Calculated properties

compound & space group & method & result \\
\hline
Zr2Co5B4 & Fmmm & r2SCAN & resistivity times mean free path along worst axis 19.5 ×10⁻¹⁶ Ω m² \\
C10H10Cl6CoN2 & P-1 & r2SCAN+rVV10 & site moments (Co) 2.48 μB \\
Sc4Fe7Ge6 & Im-3m & r2SCAN & field gradient Vzz (Sc) 4.79 ×10²¹ V/m²; field gradient's asymmetry (Sc) 0.00; quadrupole coupling size (Sc) 25.5 MHz; highest NQR line (Sc) 5.46 MHz; field gradient Vzz (Ge) 4.72 ×10²¹ V/m²; field gradient's asymmetry (Ge) 0.00 \\
Y3Zn4Al2 & C2/m & r2SCAN & unscreened plasma energy of free electrons 3.97 eV; least unscreened plasma energy over polarisations 3.73 eV; lowest plasmon 13.95 eV; plasmonic quality −ε1/ε2 at 633 nm 0.47; sunlight absorbed by an opaque piece 43 %; daylight through a 10 nm film 44 % \\
C10H7Br3N2O & P-1 & r2SCAN & r2SCAN gap without the coupling 2.35 eV \\
YNi3Ga4 & P4/mmm & r2SCAN & states at the Fermi level 0.55 per eV per atom \\
TiSnS4 & P2/m & r2SCAN+rVV10 & elastic constant (C44) 9.9 GPa; elastic constant (C55) 9.6 GPa; elastic constant (C66) 43.2 GPa; elastic constant (C15) -2.1 GPa; elastic constant (C25) 2.9 GPa; elastic constant (C35) 0.0 GPa \\
Ba3Au2Al9 & Immm & r2SCAN & states at the Fermi level 0.27 per eV per atom \\
C14H15Cl2N3Zn & P-1 & r2SCAN+rVV10 & electron density of states mass 5.4 m_e; effective density of conduction states at 300 K 3.2e+20 per cm³; distance to the next conduction band 0.16 eV; hole mass 4.0 m_e; hole density of states mass 4.2 m_e; effective density of valence states at 300 K 2.1e+20 per cm³ \\
Mg2RuB6 & Pbam & r2SCAN & electrons per atom (filled shells, Ru 4d) 7.2; band centre from the Fermi level (filled shells, Ru 4d) -2.87 eV; electrons per atom (filled shells, B 2p) 2.7; band centre from the Fermi level (filled shells, B 2p) -4.14 eV \\
NaPuWO4(SeO4) & I-4 & r2SCAN+U & field gradient Vzz (Se) 2.35 ×10²¹ V/m²; field gradient's asymmetry (Se) 0.14 \\
Sr3N2 (strontium nitride) & R-3c & r2SCAN & r2SCAN gap without the coupling 0.57 eV \\